Simulation summary

Within PBEsol ΔSCF on r²SCAN+rVV10 geometries, an N atom (in C16H40N4Ta; bonded to 2 C and Ta; one of 2 alike) of reacted Ta(NtBu)(NEt2)3 (turned into C16H40N4Ta (with H from the slab, on O)) on hydroxylated monoclinic HfO2(-111), with 2.3 terminal OH and 2.3 bridging OH per nm² (coverage 0.57 per nm²) (remark: not checked against measurements; other products may be lower) is found to have a core-level N 1s binding-energy shift relative to N bonded to 2 C and Ta in gaseous Ta(NtBu)(NEt2)3 of -0.28 eV.
Within PBEsol ΔSCF on r²SCAN+rVV10 geometries, an N atom (in C6H18N3Zr; bonded to 2 C and Zr; one of 2 alike) of reacted Zr(NMe2)4 (split into C6H18FN3Zr (with F from the slab, on O and Si) and C2H6N (on Si)) on α-cristobalite SiO2(101) surface with 4.9 F atoms per nm² (adsorption density 0.61 nm⁻²) (remark: not checked against measurements; other products may be lower) is found to have a N 1s BE shift vs. N bonded to 2 C and Zr in TDMAZ vapor of 1.25 eV.